DFT results

When trigonal BaNiZnBr6 (P312) is calculated with DFT-HSE06 (remark: without LO-TO splitting), the highest optical phonon frequency at Γ is 183 cm^-1.

We ran PET-OMAD-S (machine-learned potential) on rhombohedral ordered GaP0.2As0.2Sb0.6 (R3m) (under biaxial strain of +0.8% in the (10-10) plane) (remark: without LO-TO splitting) and found that its highest optical phonon frequency at Γ is 334 cm^-1.

When WV2C2 (R-3m) is calculated with DFT-r2SCAN (remark: without LO-TO splitting), the highest optical phonon frequency at Γ is 628 cm^-1.

We ran DFT-PBEsol on tetragonal K2NaNbO8 (I-42m) (remark: without LO-TO splitting) and found that its highest optical phonon frequency at Γ is 900 cm^-1.

We ran DFT-r2SCAN on cubic HfMnIrRh (F-43m) (remark: without LO-TO splitting) and found that its highest optical phonon frequency at Γ is 210 cm^-1.

When triclinic GaPS2TeSe (P1) (using the AlPS2TeSe cell parameters) is calculated with DFT-PBEsol (remark: without LO-TO splitting), the highest optical phonon frequency at Γ is 501 cm^-1.

When TiW2RuN2 (Imm2) is calculated with DFT-PBEsol (remark: without LO-TO splitting), the highest optical phonon frequency at Γ is 610 cm^-1.

We ran PET-MAD-S 1.6 (machine-learned potential) on tetragonal RuCu3 (I4/mmm) (remark: without LO-TO splitting) and found that its highest optical phonon frequency at Γ is 253 cm^-1.

When orthorhombic ordered K0.5Na0.5Mg0.25Zn0.75P (Fmm2) (uniaxial strain ε = +1% along [100]) is calculated with DFT-r2SCAN (remark: without LO-TO splitting), the highest optical phonon frequency at Γ is 341 cm^-1.

We ran DFT-PBEsol on tetragonal MgHf2Rh (P4mm) (at 6 GPa) (remark: without LO-TO splitting) and found that its highest optical phonon frequency at Γ is 308 cm^-1.

We ran DFT-r2SCAN on orthorhombic Ti2RuSi2 (Immm) (remark: without LO-TO splitting) and found that its highest optical phonon frequency at Γ is 509 cm^-1.

We ran DFT-PBEsol on tetragonal PbGe13 (I-4m2) (remark: without LO-TO splitting) and found that its highest optical phonon frequency at Γ is 277 cm^-1.

We ran DFT-HSE06 on tetragonal BaRh2GeAs (I4mm) (under biaxial strain of +3% in the (001) plane) (remark: without LO-TO splitting) and found that its highest optical phonon frequency at Γ is 243 cm^-1.

We ran DFT-r2SCAN on tetragonal ordered HgS0.5Se0.5 (I41/amd) (at 2 GPa) (remark: without LO-TO splitting) and found that its highest optical phonon frequency at Γ is 232 cm^-1.

When InGaAs2O8 (P-1) is calculated with DFT-PBEsol (remark: without LO-TO splitting), the highest optical phonon frequency at Γ is 763 cm^-1.

We ran MEAM (force field) on orthorhombic Mn2Fe3 (Fmmm) (at 12 GPa) (remark: without LO-TO splitting) and found that its highest optical phonon frequency at Γ is 302 cm^-1.

When L12 TaIr3 (at 2 GPa) is calculated with PET-MAD-S 1.6 (machine-learned potential) (remark: without LO-TO splitting), the highest optical phonon frequency at Γ is 173 cm^-1.

When hexagonal RbCaCO3F (P-6m2) is calculated with SevenNet-0+D3(BJ) (machine-learned potential) (remark: without LO-TO splitting), the highest optical phonon frequency at Γ is 1418 cm^-1.

When tetragonal VCo3Ga4 (P4/mmm) is calculated with MACE-MPA-0 (machine-learned potential) (remark: without LO-TO splitting), the highest optical phonon frequency at Γ is 233 cm^-1.

We ran rVV10 on trigonal Mo3SnS7Te (P3m1) (uniaxial strain ε = +0.5% along [1-100]) (remark: without LO-TO splitting) and found that its highest optical phonon frequency at Γ is 414 cm^-1.

We ran DFT-PBEsol on cubic BaSrCoNiO6 (F-43m) (remark: without LO-TO splitting) and found that its highest optical phonon frequency at Γ is 562 cm^-1.

When trigonal ordered Ga0.75Al0.25P0.25As0.75 (P3m1) is calculated with DFT-PBEsol (remark: without LO-TO splitting), the highest optical phonon frequency at Γ is 375 cm^-1.

When trigonal ordered In0.5Ga0.5P0.25As0.75 (P3m1) is calculated with DFT-r2SCAN (remark: without LO-TO splitting), the highest optical phonon frequency at Γ is 330 cm^-1.

We ran DFT-HSE06 on orthorhombic ordered Mg0.25Cd0.75Te (Pmm2) (strained +3.6% in shear between [001] and [010]) (remark: without LO-TO splitting) and found that its highest optical phonon frequency at Γ is 251 cm^-1.

We ran DFT-PBEsol on monoclinic Zn6Se5O (Pm) (using the Zn6S5O cell parameters) (remark: without LO-TO splitting) and found that its highest optical phonon frequency at Γ is 518 cm^-1.

When Zn3AsBr3 (Pm) is calculated with r²SCAN+D3(BJ) (remark: without LO-TO splitting), the highest optical phonon frequency at Γ is 305 cm^-1.

We ran DFT-PBEsol on orthorhombic Y2NiAg (Amm2) (remark: without LO-TO splitting) and found that its highest optical phonon frequency at Γ is 188 cm^-1.

When tetragonal LuAsTe (P4/nmm) is calculated with BEEF-vdW (remark: without LO-TO splitting), the highest optical phonon frequency at Γ is 154 cm^-1.

We ran DFT-PBEsol on HfRh3B (Pm-3m) (remark: without LO-TO splitting) and found that its highest optical phonon frequency at Γ is 589 cm^-1.

We ran DFT-r2SCAN on PtS (P42/mmc) (-4.5% biaxial strain in the (100) plane, other dimensions held) (remark: without LO-TO splitting) and found that its highest optical phonon frequency at Γ is 555 cm^-1.

We ran DFT-PBEsol on Al2B3N5 (Imm2) (at 3 GPa) (remark: without LO-TO splitting) and found that its highest optical phonon frequency at Γ is 1048 cm^-1.

We ran DFT-PBEsol on cubic Ir4N (Pm-3m) (using the Co4N cell parameters) (remark: without LO-TO splitting) and found that its highest optical phonon frequency at Γ is 707 cm^-1.